DFT results

1. GePt2SiZr2 (R3m): PET-OMat-S (machine-learned potential) Voigt–Reuss–Hill shear modulus 61.59 GPa, VRH-averaged elastic modulus E 162.7 GPa, elastic stiffness coefficient c11 239.8 GPa, elastic stiffness coefficient c12 111.9 GPa, elastic stiffness coefficient c13 103.2 GPa, elastic stiffness coefficient c33 245.0 GPa
2. AgBaNaPbSe4 (I-4): SevenNet-0 (machine-learned potential) Voigt–Reuss–Hill shear modulus 10.17 GPa, VRH-averaged elastic modulus E 27.28 GPa, elastic stiffness coefficient c11 50.39 GPa, elastic stiffness coefficient c12 29.67 GPa, elastic stiffness coefficient c13 18.73 GPa, elastic stiffness coefficient c33 33.65 GPa
3. GeMgO6Y2 (R-3): DFT (PBEsol) Voigt–Reuss–Hill shear modulus 63.23 GPa, VRH-averaged elastic modulus E 164.5 GPa, elastic stiffness coefficient c11 280.2 GPa, elastic stiffness coefficient c12 123.1 GPa, elastic stiffness coefficient c13 51.93 GPa
4. strontium scandate (P2_1/m): SevenNet-0 (machine-learned potential) Voigt–Reuss–Hill shear modulus 55.08 GPa, VRH-averaged elastic modulus E 142.6 GPa, VRH Poisson's ratio 0.294, longitudinal sound velocity vl (polycrystalline) 6.830 km/s, polycrystalline transverse sound velocity 3.687 km/s, θD from elastic constants 506.7 K
5. MgPt2Ti (P4/mmm): PET-OMat-S (machine-learned potential) Voigt–Reuss–Hill shear modulus 49.57 GPa, VRH-averaged elastic modulus E 131.8 GPa, elastic stiffness coefficient c11 159.6 GPa, elastic stiffness coefficient c12 98.06 GPa, elastic stiffness coefficient c13 117.5 GPa, elastic stiffness coefficient c33 188.4 GPa
6. CsPbTlCl6 (P312): DFT (PBEsol) Voigt–Reuss–Hill shear modulus 3.55 GPa, VRH-averaged elastic modulus E 9.70 GPa, elastic stiffness coefficient c11 21.94 GPa, elastic stiffness coefficient c12 15.65 GPa, elastic stiffness coefficient c13 8.96 GPa
7. GaMnV (I4mm): MACE-MPA-0 (machine-learned potential) Voigt–Reuss–Hill shear modulus 83.35 GPa, VRH-averaged elastic modulus E 210.1 GPa, elastic stiffness coefficient c11 231.3 GPa, elastic stiffness coefficient c12 107.0 GPa, elastic stiffness coefficient c13 100.9 GPa, elastic stiffness coefficient c33 233.2 GPa
8. CaMg2NP (P4/mmm): DFT (PBEsol) Voigt–Reuss–Hill shear modulus 70.14 GPa, VRH-averaged elastic modulus E 164.6 GPa, elastic stiffness coefficient c11 183.1 GPa, elastic stiffness coefficient c12 56.53 GPa, elastic stiffness coefficient c13 25.50 GPa
9. MgO6Pt3 (Cmmm): r2SCAN meta-GGA Voigt–Reuss–Hill shear modulus 76.46 GPa, VRH-averaged elastic modulus E 204.7 GPa, VRH Poisson's ratio 0.339, longitudinal sound velocity vl (polycrystalline) 5.485 km/s, polycrystalline transverse sound velocity 2.711 km/s
10. Co2LaRh (R-3m): SevenNet-0 (machine-learned potential) Voigt–Reuss–Hill shear modulus 28.04 GPa, VRH-averaged elastic modulus E 77.17 GPa, elastic stiffness coefficient c11 205.6 GPa, elastic stiffness coefficient c12 132.9 GPa, elastic stiffness coefficient c13 56.39 GPa, elastic stiffness coefficient c33 113.7 GPa
11. AgAl2Au2Mg (P-3m1): SevenNet-l3i5 (machine-learned potential) Voigt–Reuss–Hill shear modulus 15.84 GPa, VRH-averaged elastic modulus E 45.05 GPa, elastic stiffness coefficient c11 146.1 GPa, elastic stiffness coefficient c12 101.2 GPa, elastic stiffness coefficient c13 80.45 GPa, elastic stiffness coefficient c33 95.70 GPa
12. Al5CuTi4 (P-6m2): MACE-MPA-0 (machine-learned potential) Voigt–Reuss–Hill shear modulus 48.64 GPa, VRH-averaged elastic modulus E 126.7 GPa, elastic stiffness coefficient c11 137.0 GPa, elastic stiffness coefficient c12 85.01 GPa, elastic stiffness coefficient c13 75.12 GPa, elastic stiffness coefficient c33 237.3 GPa